Computed values

Compound & Symmetry & Theory & Remark & Magnetic moment [μB per atom] & lab value \\
\hline
monoclinic ZnBeGe2N4 & Pc & DFT (r2SCAN) & - & 0.00 & - \\
tetragonal Nb4N5 & I4/m & r²SCAN+rVV10 & - & 0.00 & - \\
tetragonal Ag2CdSiTe4 & I-4 & HSE06+D3 & - & 0.00 & - \\
rhombohedral Cs2AgZn2 & R-3m & r²SCAN+rVV10 & the magnetic order is undecided & 0.07 & - \\
cubic Pd2MnSn & Fm-3m & DFT (r2SCAN) & - & 1.09 & saturation moment per atom 1.06 μB (L21, spontaneous magnetisation at 4.2 or 5 K) \\
tetragonal Sr2RuNbO6 & I4/m & DFT (r2SCAN) & - & 0.10 & - \\
rhombohedral ordered Mg0.8Zn0.2Se & R3m & r²SCAN+rVV10 & - & 0.00 & - \\
Y8TiN6 & R-3 & DFT (r2SCAN) & - & 0.00 & - \\